r2SCAN+rVV10 run on isolated slab with 8 metal-atom layers built from bulk P42/nmc ZrO2 in the (100) orientation, indexed on a 3.6 × 3.6 × 5.2 Å cell, with 1 HCl taken up on each face per 37 Å² cell (remark: not checked against measurements) finished: effective CN in cation plane 1, numbered from the surface inward and averaged over both faces = 5.8, effective CN in cation plane 2, numbered from the surface inward and averaged over both faces = 6.9, effective CN in cation plane 3, numbered from the surface inward and averaged over both faces = 6.45, effective CN in cation plane 4, numbered from the surface inward and averaged over both faces = 6.6
r2SCAN+rVV10 run on polar o-phase (Pca21) Hf0.5Zr0.5O2 (011) film with 8 layers of metal ions and vacuum on both sides, polar axis c, Hf and Zr in alternate planes, with 1 × (O replaced by N on the positive face and O replaced by F on the negative face) per 37 Å² cell (remark: not checked against measurements) finished: ECoN in cation layer 1 (numbered from the positive face of the polarization) = 5.2, ECoN in cation layer 2 (numbered from the positive face of the polarization) = 6.6, ECoN in cation layer 3 (numbered from the positive face of the polarization) = 6.8, ECoN in cation layer 4 (numbered from the positive face of the polarization) = 6.7, ECoN in cation layer 5 (numbered from the positive face of the polarization) = 6.7, ECoN in cation layer 6 (numbered from the positive face of the polarization) = 6.7
r2SCAN+rVV10 run on polar o-phase (Pca21) HfO2 (001) film with 6 layers of metal ions and vacuum on both sides, polar axis c, 1×2 cell, with 3 × (F⁻ added on the positive face and O replaced by F on the negative face) per 52 Å² cell (remark: not checked against measurements; it may have no barrier to the lower form; only metastable) finished: ECoN in cation layer 1 (numbered from the positive face of the polarization) = 5.8, ECoN in cation layer 2 (numbered from the positive face of the polarization) = 6.7, ECoN in cation layer 3 (numbered from the positive face of the polarization) = 6.7, ECoN in cation layer 4 (numbered from the positive face of the polarization) = 6.7, ECoN in cation layer 5 (numbered from the positive face of the polarization) = 6.7, ECoN in cation layer 6 (numbered from the positive face of the polarization) = 5.5
r2SCAN+rVV10 run on (110) slab in vacuum with 5 cation layers cleaved from bulk α-PbO2-type TiO2 (space group Pbcn), indexed on a 4.5 × 5.5 × 4.9 Å cell, bare (remark: not checked against measurements) finished: effective CN in cation plane 1, numbered from the surface inward and averaged over both faces = 5.1, effective CN in cation plane 2, numbered from the surface inward and averaged over both faces = 5.7, effective CN in cation plane 3, numbered from the surface inward and averaged over both faces = 5.7